[GGA-PBE] rocksalt lanthanum monosulfide (space group Fm-3m, No. 225): N(E) within ~0.4 eV of EF = 0.557 states/eV per atom, ħω_p (directional average) = 5.676 eV, ⟨ρλ⟩ (orientational average) = 11.21 10⁻¹⁶ Ω m²